compound	case	functional	remark	segregation energy from the sixth atomic layer to the top atomic layer, with that site's Cl gone to the gas as ½ Cl2 (negative if favourable) [eV]
Cl/Si(110)	neutral N atom on Si's site, 1.25 nm² surface cell	r2SCAN+rVV10	this method missed its lab check; includes the strain of a crowded layer	-1.17